DFT (PBEsol) gives La2AgAuIn2Ga4 [C2] (-0.8% biaxial strain in the (001) plane) a DOS within ~0.2 eV of E$_F$ of 0.306 states/eV per atom, a strain energy of 1.310 meV per atom and a mean biaxial stress (tension positive) of -1.281 GPa. HSE06 hybrid DFT predicts that BiLa$_6$S$_{12}$ [R-3] has a computed band gap E$_g$ of 0.00 eV. MACE-MPA-0+D3(BJ) (machine-learned potential) gives CaMg2S3 [P-3m1] an arithmetic mean of the Voigt and Reuss shear moduli of 49.79 GPa, a Hill Young's modulus E$_H$ of 122.3 GPa, a C$_{11}$ of 133.9 GPa, a C$_{12}$ of 42.39 GPa, a C$_{13}$ of 44.88 GPa and a C$_{33}$ of 145.2 GPa. r2SCAN meta-GGA predicts that PdMoTiHf [F-43m] (on the lattice of HfTiMoCu) has a DOS within ~0.2 eV of E$_F$ of 0.394 states/eV per atom, a mean magnitude of the group velocity on the Fermi surface of 4.081 10⁵ m/s, an orientationally averaged unscreened plasma frequency of 3.458 eV and a direction-averaged ρλ of 18.58 10⁻¹⁶ Ω m². PET-OMAD-S (machine-learned potential) gives MgBe2As2 [P-3m1] (remark: without LO-TO splitting) a highest-frequency Γ mode without LO–TO splitting of 465 cm-1. r2SCAN meta-GGA predicts that CdHg4Se4Te [Imm2] has a lowest zone-centre optic mode frequency (negative when imaginary) of 14.47 cm-1. PET-OMat-S (machine-learned potential) gives PtAl$_3$Mo$_2$W$_2$ [Cmm2] a lowest zone-centre optic mode frequency (negative when imaginary) of -62.89 cm-1. r2SCAN meta-GGA gives Ni$_7$Co [Fm-3m] a computed band gap E$_g$ of 0.00 eV.